First-principles data

PtSTe (P3m1, No. 156), neutral antisite Pt on the S sublattice, 27-atom supercell, referenced to the pure elements
functional: PBE+D3(BJ)
E_f: 0.46 eV

Ag3Li (P63/mmc, No. 194), neutral Ag self-interstitial, (0001) biaxial strain ε = +3%, 24-atom cell, Ag-rich limit
functional: PBEsol
E_f: 1.41 eV

Nb2TaHf3N6 (P3m1, No. 156), neutral Nb vacancy defect (site 2 of 2), 48-atom supercell, referenced to the pure elements
functional: LDA
E_f: 2.43 eV

Ga3ScO6 (P-3m1, No. 164), neutral Ga self-interstitial, 30-atom supercell, referenced to the pure elements
functional: PBE
E_f: 3.84 eV

SnZrBa3O7 (I4mm, No. 107), neutral Ba vacancy defect (site 1 of 3), 24-atom supercell, referenced to the pure elements
functional: revPBE
remark: doubtful: it includes the strain energy of another functional's geometry
E_f: 7.56 eV

Ge2STe (Pm, No. 6), neutral antisite Ge on the S sublattice, 32-atom supercell, referenced to the pure elements
functional: PBE
remark: doubtful: it includes the strain energy of another functional's geometry
E_f: 1.29 eV

Zr4CN3 (Pm-3m, No. 221), neutral N vacancy defect, 32-atom supercell, referenced to the pure elements
functional: PET-MAD-S 1.6 (machine-learned potential)
E_f: 3.36 eV

Al2Ca3Ge2 (Immm, No. 71), neutral Ca vacancy defect (12-fold site), 35-atom supercell, referenced to the pure elements
functional: PET-OMat-S (machine-learned potential)
E_f: 2.56 eV

W2TiCN2 (P-6m2, No. 187), neutral antisite W on the Ti sublattice, 24-atom supercell, referenced to the pure elements
functional: r2SCAN+SOC
remark: doubtful: it includes the strain energy of another functional's geometry
E_f: 2.44 eV

WSSe (P-6m2, No. 187), neutral S vacancy defect (site 2 of 2), 48-atom supercell, referenced to the pure elements
functional: r2SCAN+D3(BJ)
E_f: 3.87 eV

In5As3Sb2 (Cm), neutral In vacancy (site 1 of 5), 30-atom cell, from the pure elements
functional: PBE
remark: doubtful: it includes the strain energy of another functional's geometry
E_f: 1.36 eV

ZrCaO3 (P3m1, No. 156), neutral O self-interstitial, biaxially strained by +2% in the (0001) plane (ordered-cell indices), supercell of 30 atoms, chemical potentials of the pure elements
functional: PBE
remark: doubtful: it includes the strain energy of another functional's geometry
E_f: 0.88 eV

wurtzite MgO, neutral O self-interstitial, 36-atom supercell, Mg-rich conditions
functional: PBE+D3(BJ)
remark: doubtful: it includes the strain energy of another functional's geometry
E_f: 7.03 eV

ZrHf9 (P-6m2, No. 187), neutral Hf vacancy defect (site 5 of 5), 40-atom supercell, Zr-rich conditions
functional: LDA
remark: doubtful: it includes the strain energy of another functional's geometry
E_f: 2.67 eV

Ge5C (P3m1, No. 156), neutral He at an interstitial site, 24-atom supercell, Ge-rich conditions
functional: r²SCAN
E_f: 0.90 eV

Ag3AsS4 (P-43m), neutral Ag interstitial, 32-atom cell, from the pure elements
functional: PBE
E_f: 0.53 eV

C54 TiGe2 (Fddd, No. 70), neutral O at an interstitial site, 36-atom supercell, Ge-rich conditions
functional: PBEsol
E_f: -0.74 eV

PtSSe (P21/m, No. 11), neutral Pt vacancy defect, 24-atom supercell, referenced to the pure elements
functional: PET-OMAD-S (machine-learned potential)
remark: doubtful: it includes the strain energy of another functional's geometry
E_f: 2.74 eV

Li6SbBi (R-3m, No. 166), neutral antisite Bi on the Sb sublattice, biaxial ε∥ = -0.5% in (0001) ({111} in cubic indices), 32 atoms/cell, μi from the pure elements
functional: PET-OMat-S (machine-learned potential)
E_f: 0.47 eV

Al2Ga2N3P (P3m1, No. 156), neutral P vacancy defect, 32-atom supercell, referenced to the pure elements
functional: MACE-MPA-0 (machine-learned potential)
E_f: 0.19 eV

Nb4TaHfN6 (Amm2, No. 38), neutral Nb vacancy defect (site 2 of 4), 24-atom supercell, referenced to the pure elements
functional: PBEsol
E_f: 1.86 eV

V2Co3Si4 (P-3m1, No. 164), neutral Si self-interstitial, 36-atom supercell, referenced to the pure elements
functional: PBEsol
E_f: -2.05 eV

Bi5SbTe6 (P3m1, No. 156), neutral Bi vacancy defect (site 2 of 5), 36-atom supercell, referenced to the pure elements
functional: PET-OMat-S+D3(BJ) (machine-learned potential)
E_f: 1.34 eV

CrNb3S6 (P6322), neutral Cr-on-Nb antisite (site 2 of 2), 40-atom cell, from the pure elements
functional: PBEsol
E_f: 2.12 eV

BaHfAl4 (R3m), neutral Hf vacancy, under +1% of biaxial strain in the (111) plane, 24-atom cell, from the pure elements
functional: PBEsol
remark: doubtful: it includes the strain energy of another functional's geometry
E_f: -0.01 eV

wurtzite CdS (P63mc), neutral Li interstitial, 36-atom cell, Cd-rich
functional: PET-OMat-S (machine-learned potential)
E_f: -0.62 eV

Sb2SeTe2 (P1), neutral O interstitial, 30-atom cell, from the pure elements
functional: SCAN
remark: doubtful: it includes the strain energy of another functional's geometry
E_f: -0.85 eV

Ti (Fm-3m), neutral H interstitial, 36-atom cell, from the pure elements
functional: rev-vdW-DF2
remark: doubtful: it includes the strain energy of another functional's geometry
E_f: -0.67 eV

wurtzite CdTe (P63mc, No. 186), neutral Cu at an interstitial site, 36-atom supercell, Te-rich conditions
functional: PET-OMAD-S+D3(BJ) (machine-learned potential)
E_f: 1.36 eV

Ni3CoSi8 (Pm-3m, No. 221), neutral Si vacancy defect, 24-atom supercell, referenced to the pure elements
functional: PET-OMat-S (machine-learned potential)
E_f: 1.48 eV

Pb2SSe (R-3m, No. 166), neutral antisite S on the Se sublattice, 28-atom supercell, referenced to the pure elements
functional: LDA
remark: doubtful
E_f: -0.18 eV

Si2GeSn (P-6m2, No. 187), neutral Sn vacancy defect, 32-atom supercell, referenced to the pure elements
functional: MACE-MPA-0 (machine-learned potential)
E_f: 1.38 eV